Crystal  Case  Method  Remark  ¹⁷O C_Q [MHz]  Asymmetry parameter of the nuclear quadrupole interaction
InGaZnO4 (amorphous, low density, 5.53 g/cm³)  O atom (bonded to 1 In, 1 Ga and 2 Zn; 3.54 Å from the defect) at interstitial H (charge -1; as a hydroxyl; nearest metals Zn at 2.6 Å, In at 2.8 Å, Ga at 2.9 Å, Ga at 2.9 Å and In at 3.1 Å)  DFT (r2SCAN)  such values missed their lab check; a learned potential made the glass; it may ionize in a larger cell; metals trap two of the electrons, and in HSE06 such forms are almost never as stable as charge +1  3.39  0.12